DFT results

Crystal & Space group & System & Theory & Calculated E_g [eV] \\
\hline
ordered MoSe₀.₅Te₁.₅ & No. 12 & atomically thin sheet, 1L & HSE06 hybrid DFT & 1.59 \\
Ag (metallic silver) & - & (311)-cut slab, thickness ≈ 10 Å, Al substituted for the outermost Ag & HSE06 hybrid DFT & 0.00 \\
WSiC2 & R3m & (11-20) surface, 4.6 Å film & DFT-LDA & 0.00 \\
CuAg2TaSSe3 & Cm & - & DD-r2SCANH & 2.91 \\
TiO₂ (titanium(IV) oxide) & - & (001)-cut slab, thickness ≈ 7 Å, Hf substituted for the outermost Ti & HSE06 hybrid DFT & 3.67 \\
MgNb2Ir3 & P4/mmm & (110) surface, 8.3 Å film & HSE06 hybrid DFT & 0.00 \\
Ga2AlAsS3 & Cm & - & HSE06 hybrid DFT & 2.08 \\
Cd₅ZnSe₆ (101̄0) surface & No. 157 & t_film = 12.8 Å & DFT-LDA & 1.19 \\
MoRuGe & P-6m2 & (11-20) surface, 8.4 Å film & HSE06 hybrid DFT & 0.00 \\
Zr4CuC2N & R-3m & (11-20) surface, 8.2 Å film & r2SCAN meta-GGA & 0.00 \\
SrCa₂Au & No. 62 & - & DFT (PBEsol) & 0.00 \\
SrMg2Au & Cmcm & - & HSE06 hybrid DFT & 0.00 \\